Simulation summary

Lu2WO6 [P2/c] by r2SCAN => ion-clamped dielectric constant (r²SCAN) 4.66